Simulation summary

rVV10 gives Cd_Y in cubic Ga3YN4 (gallium yttrium nitride) (space group #215) (1 in every 4 substituted) (remark: doubtful: it includes the strain energy of another functional's geometry) a substitutional energy of 4.73 eV.
MACE-MPA-0+D3(BJ) (machine-learned potential) predicts that ScIn3Ga2Al2O12 (space group R3) has a volume of 10.7 Å3/atom.
r2SCAN gives the (11-20) surface plane of trigonal WMoN2 (tungsten molybdenum nitride) (space group #156) (8.7-Å-thick slab) (remark: doubtful: it includes the strain energy of another functional's geometry) a surface energy per unit area of 1.25 J/m².
PBE predicts that a (001)-oriented film of titanium monocarbide (around 13 angstroms thick, outermost titanium swapped out for hafnium) has a theoretical energy gap of 0.00 eV.
PBE+D4 gives a two-dimensional (2D) nanosheet of trigonal bismuth telluride iodide (space group #156) (3-layer stack) (remark: doubtful) an E_vac − E_VBM of 4.70 eV.
r2SCAN gives neutral H_i in layered LCO (+2% biaxial strain in the (0001) plane, 28-atom supercell) a M_tot per cell of 5 μB and a largest on-site spin moment of 2.561 μB.
vdW-DF gives neutral V_Mo (next to 3 Se and 3 Te) in trigonal MoWSe3Te (space group #156) (36-site supercell) (remark: doubtful) a M_tot per cell of 0.092 μB.
HSE06 predicts that trigonal Sn2Ge2S7Se (space group #156) (remark: doubtful: the step to a band edge, which was taken from another method's bands, may not hold here) has a theoretical energy gap of 0.38 eV.
PBE gives cubic intermetallic Ni4Mn3Al (space group #229) (remark: doubtful: it includes the strain energy of another functional's geometry) a formation enthalpy of -0.19 eV/atom.
LDA predicts that neutral V_B in hexagonal GaBS2 (space group #187) (32-atom supercell, referenced to the pure elements) (remark: doubtful: it includes the strain energy of another functional's geometry) has an E_form of 2.65 eV.
PBEsol gives the (010) surface plane of orthorhombic zirconium diarsenide (space group #62) (3.6-Å-thick slab) a density of states within about 0.2 eV of the Fermi energy of 0.390 states/eV per atom.
PBEsol predicts that FePtGa2 (space group P4/mmm) has a volume of 13.1 Å3/atom.